Calculated properties

1. W replacing Si at a (101) twin boundary in NiSi (MnP-type), solute concentration per unit boundary area: 1.98 nm⁻²: PBEsol + Landauer transport (remark: the same calculation in r2SCAN missed its lab check on pure metals' clean boundaries; a lower structure may exist; may not be converged) change in specific resistance relative to the clean grain boundary 0.74 fΩ m², area-normalized resistance 2.35 fΩ m², R̄ 59.8 %, specific Landauer conductance (per unit area) 0.2544 ×10¹⁵ S/m²
2. F at the (114)[1-10] Σ9 STGB of bcc W, interstitial segregant, 2.35 atoms/nm² of boundary: r²SCAN + Landauer transport (remark: this method missed its lab check on pure metals' clean boundaries; the functionals differ widely on the added resistance; may not be converged) change in specific resistance relative to the clean grain boundary 0.41 fΩ m², area-normalized resistance 1.73 fΩ m², R̄ 60.1 %, specific Landauer conductance (per unit area) 0.3468 ×10¹⁵ S/m²
3. fcc Rh Σ9 (114)[1-10] symmetrical tilt grain boundary containing Mn, Rh-site substitution, solute areal density 0.82 nm⁻²: PBEsol + Landauer transport (remark: the same calculation in r2SCAN missed its lab check on pure metals' clean boundaries; what a magnetic solute adds depends strongly on the functional; may not be converged) change in specific resistance relative to the clean grain boundary 0.038 fΩ m², area-normalized resistance 0.456 fΩ m², R̄ 51.8 %, specific Landauer conductance (per unit area) 1.135 ×10¹⁵ S/m²
4. Cl substituting for Cu at the Σ5 (310)[001] symmetric tilt grain boundary in θ-CuAl2, solute concentration per unit boundary area: 2.2 nm⁻²: r²SCAN + Landauer transport (remark: this method missed its lab check on pure metals' clean boundaries; may include another fault beside the boundary; the solute changed the boundary's structure; may not be converged) change in specific resistance relative to the clean grain boundary 0.727 fΩ m², area-normalized resistance 1.23 fΩ m², R̄ 53.2 %, specific Landauer conductance (per unit area) 0.4324 ×10¹⁵ S/m²
5. B at the (20-21)[1-210] symmetric tilt grain boundary in hcp Ru, interstitial, 1.39 solute atoms per nm²: LAK + Landauer transport (remark: the same calculation in r2SCAN missed its lab check on pure metals' clean boundaries; may not be converged) change in specific resistance relative to the clean grain boundary -0.018 fΩ m², area-normalized resistance 0.448 fΩ m², R̄ 40.3 %, specific Landauer conductance (per unit area) 0.8995 ×10¹⁵ S/m²
6. Ti-doped Σ3 (112)[1-10] symmetric tilt grain boundary of fcc Ir, Ir-site substitution, solute areal density 2.76 nm⁻²: PBEsol + Landauer transport (remark: the same calculation in r2SCAN missed its lab check on pure metals' clean boundaries; the solute hardly binds there; the solute's site lies off the boundary plane; may not be converged) change in specific resistance relative to the clean grain boundary 0.142 fΩ m², area-normalized resistance 0.705 fΩ m², R̄ 58.7 %, specific Landauer conductance (per unit area) 0.8321 ×10¹⁵ S/m²
7. Σ5 (210)[001] symmetric tilt GB in CsCl-type NiAl with Ti on Ni sites, solute concentration per unit boundary area: 5.45 nm⁻²: r²SCAN + Landauer transport (remark: this method missed its lab check on pure metals' clean boundaries; the solute changed the boundary's structure; may not be converged) change in specific resistance relative to the clean grain boundary 0.236 fΩ m², area-normalized resistance 1.05 fΩ m², R̄ 51.7 %, specific Landauer conductance (per unit area) 0.4909 ×10¹⁵ S/m²
8. bcc Mo asymmetric Σ75 (3 -4 0)/(2 -11 10) GB, 52.2° misorientation, with interstitial S, rank 67 among 93 sites, lowest MLIP energy first, solute density 0.67 nm⁻²: r²SCAN + Landauer transport (remark: this method missed its lab check on pure metals' clean boundaries) change in specific resistance relative to the clean grain boundary 0.047 fΩ m², area-normalized resistance 0.991 fΩ m², average probability that an electron coming from the (3 -4 0) grain is reflected 54.2 %, average probability that an electron coming from the (2 -11 10) grain is reflected 53.5 %, specific Landauer conductance (per unit area) 0.5434 ×10¹⁵ S/m²
9. Ni at the Σ5 (310)[001] symmetric tilt grain boundary in fcc Al, interstitial, 0.99 solute atoms per nm²: LAK + Landauer transport (remark: the same calculation in r2SCAN missed its lab check on pure metals' clean boundaries; may not be converged) change in specific resistance relative to the clean grain boundary 0.025 fΩ m², area-normalized resistance 0.375 fΩ m², R̄ 34.6 %, specific Landauer conductance (per unit area) 0.9218 ×10¹⁵ S/m²
10. Σ5 (210)[001] symmetric tilt GB in CsCl-type RuAl with Mn on Al sites, solute concentration per unit boundary area: 0.84 nm⁻²: LDA + Landauer transport (remark: the same calculation in r2SCAN missed its lab check on pure metals' clean boundaries; what a magnetic solute adds depends strongly on the functional; may not be converged) change in specific resistance relative to the clean grain boundary 0.080 fΩ m², area-normalized resistance 1.76 fΩ m², R̄ 70.2 %, specific Landauer conductance (per unit area) 0.3989 ×10¹⁵ S/m²
11. interstitially C-doped (101) twin boundary of C54-TiSi2, solute loading 1.24 atoms nm⁻², a the shortest axis, c the longest: r²SCAN + Landauer transport (remark: this method missed its lab check on pure metals' clean boundaries; may not be converged) change in specific resistance relative to the clean grain boundary 0.195 fΩ m², area-normalized resistance 1.18 fΩ m², R̄ 43.1 %, specific Landauer conductance (per unit area) 0.3662 ×10¹⁵ S/m²
12. Ru in fcc Cu (at the Σ7 (321)[-111] STGB), Cu-site substitution, solute areal density 1.05 nm⁻²: LDA + Landauer transport (remark: the same calculation in r2SCAN missed its lab check on pure metals' clean boundaries; what a magnetic solute adds depends strongly on the functional; the functionals differ on the solute's moment; may not be converged; its magnetic state is unsure) change in specific resistance relative to the clean grain boundary 0.173 fΩ m², area-normalized resistance 0.324 fΩ m², R̄ 27.1 %, specific Landauer conductance (per unit area) 0.8359 ×10¹⁵ S/m²
13. Mo on the Co site at the Σ5 (310)[001] symmetric tilt GB in CaF₂-type CoSi2, solute concentration per unit boundary area: 1.12 nm⁻²: LAK + Landauer transport (remark: the same calculation in r2SCAN missed its lab check on pure metals' clean boundaries; a lower structure may exist; a lower, rearranged form isn't counted; may not be converged) change in specific resistance relative to the clean grain boundary 0.3 fΩ m², area-normalized resistance 2.77 fΩ m², R̄ 68.5 %, specific Landauer conductance (per unit area) 0.2476 ×10¹⁵ S/m²
14. S at the Al site of the Σ3 (112) symmetric tilt grain boundary about [1-10] in L1₂ Al3Sc, solute concentration per unit boundary area: 0.61 nm⁻²: PBEsol + Landauer transport (remark: the same calculation in r2SCAN missed its lab check on pure metals' clean boundaries; may not be converged) change in specific resistance relative to the clean grain boundary 0.040 fΩ m², area-normalized resistance 1.77 fΩ m², R̄ 50.0 %, specific Landauer conductance (per unit area) 0.2821 ×10¹⁵ S/m²